{"compound": "NiSi4Ti2Zr", "space_group": "Pm", "method": "revPBE", "E_form [eV/atom]": -0.53}
{"compound": "WSeTe", "space_group": "P-3m1", "method": "DFT-PBE", "remark": "doubtful: it includes the strain energy of another functional's geometry", "E_form [eV/atom]": -0.28}
{"compound": "Te4TiW", "space_group": "Cm", "method": "PET-MAD-S 1.6 (machine-learned potential)", "remark": "doubtful: it includes the strain energy of another functional's geometry", "E_form [eV/atom]": -0.40}
{"compound": "AlN3ScY", "space_group": "Cmmm", "method": "DFT-PBE", "remark": "doubtful: it includes the strain energy of another functional's geometry", "E_form [eV/atom]": -1.39}